First-principles data

Compound, Symmetry, Functional, Remark, Direction-averaged hole mass m_h (harmonic mean) [m0]
Mg2HgZnTe4, Pm, AK13, -, 0.338
orthorhombic Ba₃SnO₄, "Pmm2, orthorhombic", r²SCAN, doubtful, 0.954